Simulation summary

PBEsol ΔSCF on r2SCAN+rVV10 geometries gives a Cl atom (bonded to W, and to Ru of the surface) of intact adsorbed WOCl4 on Ru(0001) with a quarter monolayer of atomic oxygen adsorbed at hcp hollows in a (2×2) arrangement (surface coverage 0.99 nm⁻²) (remark: its lab check passed, but had no case like this; at best metastable, as a reacted form is lower) an EB(Cl 2p3/2) (EF = 0, calibrated to one experimental line) of 198.21 eV.